4H-SiC (space group P63mc), Mg on Si's site next to P on C's site, in its lowest form at each charge / DD-r2SCAN (remark: the spin is unsure; not checked against measurements) / lowest of the three principal elastic dipole components, charge +1, Fermi level pinned to the VBM (positive = lattice dilation): 14.1 eV / P2 (principal elastic dipole components ordered P1 ≤ P2 ≤ P3, positive = expansive), q = +1, EF = E_VBM: 29.6 eV / P_max(q = +1, EF = E_VBM), largest eigenvalue of the elastic dipole tensor (positive = expansion): 31.9 eV
C-type Y₂O₃, substitutional Cl impurity at the O site (Cl_O), N↑ − N↓ equivalent to 0 μB at q = +1 and 1 μB at q = 0 / HISS (remark: the host also self-traps holes; such values missed their lab check) / FWHM at 0 K of the luminescence from hole capture by a centre of charge 0: 0.57 eV
amorphous SiO2 with 4.1 OH per nm², band of the Si-O stretch of OH bonded to Si (mixed with the bend of OH bonded to Si; motion of the slab's own bonds; the higher in wavenumber of 2 such; one mode per cell) at the reacting site after the step O-H* + SiH3(NiPr2) → O-SiH3* + HNiPr2, 1.5 nm² cell / r2SCAN+rVV10 (remark: not checked against measurements; one small patch, and a learned potential made the glass; the product may have lower forms) / infrared intensity I⊥ (per cell, field perpendicular to the surface plane): 2.9 km/mol
stibnite (Sb₂S₃), substitutional C impurity at the Sb site (C_Sb), 4c Wyckoff site, 5 S neighbors, mean distance 2.70 Å / DD-RSH-CAM (remark: a charge may not be stable; this method missed its lab check on levels) / 0–0 transition energy for hole capture starting from charge state -1: 1.58 eV / E_rel (h⁺ capture at q = -1): 0.31 eV / ⟨ħω⟩ (h⁺ capture, initial q = -1): 36 meV / lower bound on the HR factor for hole capture at charge -1: 8.8 / classical barrier height Eb for nonradiative h⁺ capture at q = -1: 1.28 eV / emission peak energy for radiative hole capture in charge state -1: 1.27 eV
the reaction RhCl3* + Si* → RhCl2* + SiCl* on Si-terminated MnP-type RhSi(011) (axes b < a < c) precovered with 12.6 Si per nm², 1.58 nm² cell / harmonic transition-state theory on RPBE//rev-vdW-DF2 (remark: the surface itself rearranges; the layer rearranges into a higher form than its reference, and a lower one may exist; it may split as it lands; the barrier may be too high, as the path starts above the reactants' lowest state; the search may have missed a lower arrangement of the layer; may be too fast, as any rise to the separated fragments isn't counted; further bonds break past the saddle) / log10(kf/s⁻¹) at 200 °C, per site at unit coverages: -12.3 / log10(kf/s⁻¹) at 300 °C, per site at unit coverages: -7.9 / log10(kf/s⁻¹) at 400 °C, per site at unit coverages: -4.8
zinc-blende GaSb (space group F-43m), H on Sb's site, neutral, H relaxed off the site, like an interstitial beside a vacancy, 1e20 defects/cm³ / r2SCAN + T-matrix and Boltzmann transport (remark: this method missed its lab check; rough, as an atom is too loosely held to be harmonic) / mean phonon-defect scattering rate at 0.5 THz (mass perturbation only): 0.052 ns⁻¹ / mean phonon-defect scattering rate at 1 THz (mass perturbation only): 0.86 ns⁻¹ / mean phonon-defect scattering rate at 1.5 THz (mass perturbation only): 7.2 ns⁻¹ / mean phonon-defect scattering rate at 2 THz (mass perturbation only): 32 ns⁻¹ / mean phonon-defect scattering rate at 3 THz (mass perturbation only): 31 ns⁻¹
atomic S adsorbate on the Ti₅Si₃ (0001) facet terminated by both Si and Ti, S areal density 2.1 nm⁻², minimum-energy site / rev-vdW-DF2 (remark: this method missed its lab check on pure metals) / adsorption energy of S relative to H₂S(g) − H₂(g) (negative = exothermic): -3.19 eV
InGaZnO₄ (space group R3m) doped with 1.4×10²¹ cm⁻³ P on 11.1% of the Zn sites, layered Ga/Zn ordering, periodically repeated neutral impurities of Cs symmetry, r2SCAN lattice of the pure host crystal, spin-orbit coupling not included / LAK on r2SCAN geometries (remark: not checked against measurements; the host is distorted throughout the cell; another form is close in energy, and other methods may prefer it) / doping-induced energy shift of the bottom level of the split CB edge manifold: -0.968 eV / unfolded spectral weight of the lowest component of the split conduction band minimum: 29 % / conduction band edge shift ΔEc on doping (second-lowest split level): 0.292 eV / CB-edge spectral weight in the 2nd-lowest split level: 66 %